First-principles data

crystal & symmetry & system & method & result \\
\hline
PtNi3Si4 & Pm & -1.6% biaxial strain in the (001) plane & GGA-PBEsol & longest distance from Ni to its first shell of neighbours 2.842 Å; strain normal to the (001) plane 1.716 % \\
Mo$_{2}$NiW & Cmm2 & under uniaxial strain of +0.8% in the [100] direction & GGA-PBEsol & longest distance from Ni to its first shell of neighbours 3.244 Å; mean transverse strain -0.320 % \\
AlLi$_{2}$NiO$_{4}$ & C2/m & -1.5% (001) biaxial strain & GGA-PBEsol & longest distance from Ni to its first shell of neighbours 1.950 Å; strain normal to the (001) plane 0.987 % \\
GeNiPtSi & Pmn2$_{1}$ & under uniaxial strain of -3% in the [010] direction & GGA-PBEsol & longest distance from Ni to its first shell of neighbours 2.892 Å; mean transverse strain 1.233 % \\
Ag$_{3}$Ni$_{3}$Sn$_{2}$ & Amm2 & -3% (001) biaxial strain & GGA-PBEsol & longest distance from Ni to its first shell of neighbours 3.265 Å; strain normal to the (001) plane 5.535 % \\
TiMo2NiSi4 & Pm & -1% uniaxial strain along [100] & GGA-PBE & longest distance from Ni to its first shell of neighbours 2.552 Å; mean transverse strain 0.344 % \\
MnCoNi6 & Pmm2 & +1% uniaxial strain along [010] & GGA-PBEsol & longest distance from Ni to its first shell of neighbours 2.551 Å; mean transverse strain -0.290 % \\
CoGeNiSi & Pmc2$_{1}$ & - & LDA & longest distance from Ni to its first shell of neighbours 2.740 Å \\